DFT results

Fm-3m MgO(100) on P42/mnm TiO2(100) was studied in r2SCAN+rVV10 (remark: this method missed its lab check), where its barrier height for electrons going from TiO₂ to MgO equals 3.23 eV.